DFT results

compound & system & theory & remark & reactive adsorption energy from the gas (negative if exothermic) [eV] \\
\hline
Mo(NMe2)4 adsorbed on amorphous SiO2 with 4.1 F per nm² & coverage 0.69 per nm², reacted: 1 of its N on 1 Si, its Mo on 2 O, inserted into a surface bond, and in the surface 1 Si-O bond opened & r2SCAN+rVV10 & not checked against measurements; one small patch, and a learned potential made the glass; the surface is metastable, as it has a lower form; other products may be lower & -0.91 \\
CF3COOH adsorbed on amorphous Al2O3 with 7.2 OH per nm² & coverage 0.90 per nm², reacted: split into C2O2F3 (on Al) and H (on O), 1 O-H bond opened & HSE06-D3//r2SCAN+rVV10 & not checked against measurements; one small patch, and a learned potential made the glass; the surface is metastable, as it has a lower form; other products may be lower & -1.70 \\
adsorption system of Si$_2$Cl$_6$ on hydroxylated HfO$_2$($\bar{1}$11) (monoclinic phase), 2.3 terminal and 2.3 bridging OH nm^-2 & coverage 0.76 per nm², reacted: split into Si2Cl5 (on Hf and O) and Cl (on Hf), 1 Si-Cl bond opened & r2SCAN+rVV10 & not checked against measurements; other products may be lower & -2.89 \\
O2 adsorbed on amorphous Si3N4 with 4.3 NH2 and 4.3 NH per nm² & coverage 0.86 per nm², reacted: split into O (on N) and O (on Si), 1 O-O bond opened & r2SCAN+rVV10 & not checked against measurements; one small patch, and a learned potential made the glass; the surface is metastable, as it has a lower form; other products may be lower & -0.33 \\